DFT results

HSE06 predicts that As6In7P (R3m) has a calculated minimum direct band gap of 0.474 eV and an orientationally averaged effective hole mass (harmonic average) of 0.076 mₑ.
HSE06 gives MgSSeZn (R3m) (at 1.5 GPa) a calculated minimum direct band gap of 2.822 eV.